First-principles data

Hf1 Pt1 S1 Se3 (space group #156) by r²SCAN+D3(BJ) -> formation energy from the elements -1.08 eV/atom
La2FeAlO6 (space group P4/mmm) by LAK (remark: doubtful: it includes the strain energy of another functional's geometry) -> formation energy from the elements -3.12 eV/atom
Fe8 Ta1 W3 (space group #156) by SevenNet-0 (machine-learned potential) -> formation energy from the elements -0.18 eV/atom
lanthanum tantalate (space group #65) by GGA-PBE -> formation energy from the elements -3.00 eV/atom
TiCrN2 (space group P3m1) by rSCAN (remark: doubtful: it includes the strain energy of another functional's geometry) -> formation energy from the elements -1.36 eV/atom
Cu5 Pt1 (space group #47) by PET-OMat-S (machine-learned potential) -> formation energy from the elements -0.06 eV/atom
D019 V3Sn (space group P63/mmc) by GGA-PBEsol -> formation energy from the elements -0.06 eV/atom; vs measured: V3Sn (cubic, Pm-3n): formation enthalpy -66.9 kJ/mol (298 K)
Cl4 Cu1 Zn1 (space group #115) by r²SCAN (remark: doubtful: it includes the strain energy of another functional's geometry) -> formation energy from the elements -0.98 eV/atom
CaSrZr2O6 (space group P4/mmm) by SCAN (remark: doubtful: it includes the strain energy of another functional's geometry) -> formation energy from the elements -3.56 eV/atom
Co1 Fe1 Ni2 Si8 (space group #8) by SevenNet-0 (machine-learned potential) -> formation energy from the elements -0.43 eV/atom
O2 Sn1 Zn1 (space group #99) by DFT-LDA (remark: doubtful: it includes the strain energy of another functional's geometry) -> formation energy from the elements -1.36 eV/atom
Co1 Cu2 Mo1 (space group #38) by GGA-PBE -> formation energy from the elements 0.23 eV/atom
L10 PdFe (space group #123) by PET-OMat-S (machine-learned potential) -> formation energy from the elements -0.06 eV/atom
YGaN2 (space group P3m1) by GGA-PBE (remark: doubtful: it includes the strain energy of another functional's geometry) -> formation energy from the elements -0.99 eV/atom
Li3 Mn1 Ni4 O8 (space group #12) by PBE+U -> formation energy from the elements -1.66 eV/atom
ordered SnS0.25Se0.75 (space group #9) by rVV10 (remark: doubtful: the k-mesh, or the interpolation on it, may be too coarse) -> formation energy from the elements -0.54 eV/atom
ZnTiSn (space group P63/mmc) by PET-OMat-S (machine-learned potential) -> formation energy from the elements -0.10 eV/atom
ordered CdS0.25Se0.25Te0.5 (space group #156), P3m1 atomic arrangement with 10% mixed pairs by LAK (remark: doubtful: it includes the strain energy of another functional's geometry) -> formation energy from the elements -0.71 eV/atom
Cl1 Cs1 I2 Pb1 (space group #47) by GGA-PBEsol -> formation energy from the elements -1.28 eV/atom
ordered NbSe1.5Te0.5 (space group #156) by DFT-LDA (remark: doubtful: it includes the strain energy of another functional's geometry) -> formation energy from the elements -0.76 eV/atom
Ge1 Ni1 Pt1 Si1 (space group #31) by r²SCAN -> formation energy from the elements -0.47 eV/atom
Pb4 S5 Se2 Sn3 (space group #160) by GGA-PBE -> formation energy from the elements -0.49 eV/atom
Se8 Ti1 V1 W2 (space group #35) by r²SCAN -> formation energy from the elements -0.53 eV/atom
cobalt phosphorus trisulfide (space group #12) by DFT-LDA (remark: doubtful: it includes the strain energy of another functional's geometry) -> formation energy from the elements -0.37 eV/atom